Task: estimate the RPBE//rev-vdW-DF2 result for the reaction HCl* → Cl* + H* on Si-terminated tetragonal MoSi2(112) precovered with 8.1 Cl per nm² (A = 1.24 nm²) (remark: not checked against measurements; the surface itself rearranges; the layer rearranges into a lower form than its reference; the layer has a lower arrangement that the search missed; may include a further rebuilding of the surface).
Answer: ΔEr (each adsorbed species calculated separately) 0.32 eV

Task: estimate the RPBE//rev-vdW-DF2 result for the reaction PhEt* + O* → cyclo[C(CHCH3)CHCHCHCHCH]* + OH* on Ru(0001) (PhEt: ethylbenzene) (remark: not checked against measurements).
Answer: ΔEr (each adsorbed species calculated separately) 0.37 eV

Q: What does ωB97M-V//r2SCAN+rVV10 give for the reaction [C2H3O2]* + Ta(NMe2)5 → NMe2* + [C2H3O2]Ta(NMe2)4 (Ta(NMe2)5 = pentakis(dimethylamido)tantalum) at a full inhibitor layer of acetic acid (bound by AcOH + OH* → C2H3O2* + H2O; 3.4 per nm²), less one molecule per cell, on a-SiO₂ with an OH site density of 4.1 sites/nm² (supercell area of 1.45 nm²) (remark: not checked against measurements; one patch of a glass that a learned potential made; the slab has a lower form)?
A: The adsorbed-product state energy with respect to the isolated reactants is -0.95 eV.

Task: estimate the rev-vdW-DF2//r2SCAN+rVV10 result for the etch step *AuBr + *Br → AuBr2(g) (the Au is an adatom, and takes Br from the terrace) on Au(111) + 3.4 Br nm⁻² (terrace) (cell area 1.16 nm²) (remark: not checked against measurements; its electronic state is in doubt; the open-shell product is less sure).
Answer: ΔEr for forming the separated products 1.99 eV and desorption energy of the volatile product 2.50 eV

Task: estimate the RPBE//rev-vdW-DF2 result for Al(C₂H₅)₂* + IrF₆* -> Al(C₂H₅)₂F* + IrF₅* on Al/Ir-terminated IrAl (110) (remark: this method puts whole depositions too far uphill; the surface itself rearranges).
Answer: ΔEr (each adsorbed species calculated separately) -3.11 eV

Q: What does RPBE//rev-vdW-DF2 give for CHCHCO* → CCHCO* + H* on Co(0001) (remark: not checked against measurements)?
A: The ΔEr (each adsorbed species calculated separately) is 0.10 eV.

Task: estimate the rev-vdW-DF2 result for the reaction CH3I* → CH3* + I* on Al/Rh-terminated RhAl(110) (remark: not checked against measurements).
Answer: ΔEr (each adsorbed species calculated separately) -1.21 eV

Task: estimate the rev-vdW-DF2//r2SCAN+rVV10 result for the reaction SiH2* → SiH* + H* (decomposition of an adsorbed fragment; the group's H moves to a surface Si atom that is two bonds from its site) bridging the two atoms of one dimer (Si and Si) on Si(001)-(2×1), bare except at the reaction site (surface supercell of 2.36 nm²) (remark: not checked against measurements; the path was followed in a higher electronic state).
Answer: reaction energy (negative = exothermic) 0.17 eV

Q: What does r2SCAN+rVV10//rev-vdW-DF2 give for the reaction Ni(CH₂CHCH)* → Ni* + CH₂CHCH* on Si-terminated NiSi₂(111) (remark: this method puts whole depositions too far uphill)?
A: The ΔEr (each adsorbed species calculated separately) is -0.44 eV.

Q: What does r2SCAN+rVV10 give for the reaction Si2H6(g) → SiH3* + SiH3* (dissociative adsorption; SiH3 goes to the Sb atom and SiH3 to the Si atom) at the two atoms of one dimer (bare Si and bare Sb) on Si(001)-(2×1) with all other surface sites capped by H (surface supercell of 2.36 nm²) (remark: not checked against measurements; other bonds change too; the surface rearranged as it relaxed)?
A: The product energy referenced to the separated reactants is -0.39 eV.

Task: estimate the RPBE//rev-vdW-DF2 result for loss of one O atom from adsorbed MoOCl₃ to the surface, forming MoCl₃* and O*, on Si-terminated Mo₃Si(110) (remark: this method puts whole depositions too far uphill).
Answer: ΔEr (each adsorbed species calculated separately) -0.31 eV

Task: estimate the HSE06-D3(BJ)//r2SCAN+rVV10 result for the reaction N-H* + MoO2Cl2 → N-MoO2Cl* + HCl at a full inhibitor layer of benzoic acid (bound by PhCOOH + NH2* → C7H5O2* + NH3; 4.3 per nm²), less one molecule per cell, on amorphous Si3N4 with 4.3 NH2 and 4.3 NH per nm² (1.16 nm² cell) (remark: not checked against measurements; its edge-sharing tetrahedra may be unusually reactive; one patch of a glass that a learned potential made; the slab has a lower form).
Answer: adsorbed-product state energy with respect to the isolated reactants 0.08 eV and ΔE_rxn (separated reactants → separated products) -0.06 eV

Task: estimate the rev-vdW-DF2 result for the dissociation of adsorbed CNH₂ into adsorbed CNH and H on the Al/Sc-terminated Al₃Sc(111) surface (remark: not checked against measurements).
Answer: ΔEr (each adsorbed species calculated separately) -0.08 eV

Q: What does r2SCAN+rVV10//rev-vdW-DF2 give for scission of surface-bound CCN into surface-bound CN and a carbon adatom on Ir(111) (remark: not checked against measurements)?
A: The ΔEr (each adsorbed species calculated separately) is -0.10 eV.

Q: What does RPBE//rev-vdW-DF2 give for loss of one I atom from adsorbed SiBrI₃ to the surface, forming SiBrI₂* and I*, on Si-terminated TaSi₂(10-12) (remark: not checked against measurements; the surface itself rearranges)?
A: The ΔEr (each adsorbed species calculated separately) is -1.21 eV.

Q: What does rev-vdW-DF2 give for the decomposition HCO* → CH* + O* over Si-terminated PtSi(011), indexed with b < a < c (remark: not checked against measurements; the surface itself rearranges)?
A: The ΔEr (each adsorbed species calculated separately) is 0.17 eV.

Task: estimate the r2SCAN+rVV10//rev-vdW-DF2 result for the reaction Al(CH3)(Cp)* → Al(CH3)* + (Cp)* on Al-terminated Al3Ta(110) (remark: this method puts whole depositions too far uphill).
Answer: ΔEr (each adsorbed species calculated separately) 0.21 eV

Q: What does RPBE//rev-vdW-DF2 give for the reaction EtCpH* → (EtCp)* + H* on Ni-terminated δ-Ni2Si(100) (axes b < a < c) (EtCpH: 1-ethylcyclopentadiene) (remark: not checked against measurements)?
A: The ΔEr (each adsorbed species calculated separately) is 0.23 eV.

Task: estimate the r2SCAN on r2SCAN+rVV10 geometries result for the reaction Na-O + H2O → Na-OH + H-O of one molecule with one Na-O bond in amorphous Na2Si2O5 (mean over 3 typical bonds) (remark: the same calculation in r2SCAN+rVV10 missed its lab check on reaction energies; a learned potential made the glass; the search is unsure in glasses with a metal; many such bonds gave no path; at some sites the attacked bond doesn't fully break).
Answer: ΔE_rxn (vs. free molecule + empty glass, negative = favourable) 0.46 eV

Task: estimate the optB88-vdW//rev-vdW-DF2 result for CH₂NC* → CH₂* + CN* on Si-terminated RhSi(011) (MnP type, lattice parameters b < a < c) (remark: not checked against measurements).
Answer: ΔEr (each adsorbed species calculated separately) 0.09 eV

Q: What does r2SCAN+rVV10//rev-vdW-DF2 give for the reaction Rh(chd)* + O* → Rh* + cyclo[CH(O)CHCH2CH2CHCH]* on Rh(211) (chd: 1,3-cyclohexadiene) (remark: this method puts whole depositions too far uphill; the slab's lower magnetic state isn't used)?
A: The ΔEr (each adsorbed species calculated separately) is 1.36 eV.

Q: What does rev-vdW-DF2 on r2SCAN+rVV10 geometries give for the reaction Si-O + HF → Si-F + H-O of one molecule with one Si-O bond in carbon-doped oxide (SiCOH) with one CH3 for every three Si (amorphous Si₃₀C₁₀O₅₅H₃₀ model) (attack at the Si of one SiO4 unit, 1.62 Å bond taken as typical, leaving O shared by 2 Si with a bridging angle of 132°) (remark: the same calculation in r2SCAN+rVV10 missed its lab check on reaction energies; the glass is a bond-switching model)?
A: The ΔE_rxn (vs. free molecule + empty glass, negative = favourable) is -0.03 eV.

Task: estimate the rev-vdW-DF2//r2SCAN+rVV10 result for the reaction N-H* + SiH(NMe2)3 → N-SiH(NMe2)2* + HNMe2 (first ligand exchange) on AlN(10-10) with NH₂ on every surface Al and H on every surface N, one per atom (surface supercell of 0.93 nm²) (remark: not checked against measurements; other bonds change too).
Answer: ΔE_rxn from the separated reactants to the separated products -0.23 eV, reaction energy to the adsorbed product state, referenced to the separated reactants, before desorption -0.62 eV and desorption energy of the gas-phase product 0.39 eV

Task: estimate the optB88-vdW//rev-vdW-DF2 result for the dissociation step Mo(NH)F(ad) → MoF(ad) + NH(ad) on β-Mo₂N(001) with mixed Mo/N termination (remark: this method puts whole depositions too far uphill).
Answer: ΔEr (each adsorbed species calculated separately) 0.47 eV